Formula; System; Theory; Remark; Result
free-standing Hf0.5Zr0.5O2 slab (parent phase: polar orthorhombic Pca21, orientation: (011), cation layers: 8); polar axis: c, ordering: alternate Hf and Zr planes, adsorbate loading per face: 2 H2O per 37 Å²; one-shot HSE06 on r²SCAN+rVV10 orbitals and geometries; "this method missed its lab check; it may have no barrier to the lower form; sensitive to the arrangement of H; only metastable; the k-mesh can miss a band edge"; "bulk-referenced ionization potential of the positively polarized surface 5.55 eV; ionization energy from the bulk VBM at the negative polar surface 7.70 eV"
unsupported 8-cation-layer HfO2 (110) slab cleaved from the monoclinic P21/c phase; 4 H2O adsorbed on each surface per 38 Å² cell; r²SCAN+rVV10; "not checked against measurements; some molecules are loosely bound and turn easily; sensitive to the arrangement of H; the k-mesh can miss a band edge"; "energy from the valence band maximum to the vacuum level (average of both surfaces) 6.72 eV; electron affinity averaged over both surfaces 1.96 eV; calculated band gap (counting any surface states) 4.8 eV"
unsupported 5-cation-layer ZrO2 (-111) slab cleaved from the monoclinic P21/c phase; 4 × (O → NH) per face per cell, cell area 44 Å²; one-shot HSE06 on r²SCAN+rVV10 orbitals and geometries; "this method missed its lab check; sensitive to the arrangement of H; the k-mesh can miss a band edge"; ionisation potential from the bulk valence band maximum averaged over the two faces 6.18 eV